Computed values

| compound | symmetry | method | formation energy [eV per atom] |
|---|---|---|---|
| SrTeO3 | Pnnm | r²SCANh | -2.1 |
| CuCdZnAlTe4 | Pc, No. 7 | r²SCAN | -0.5 |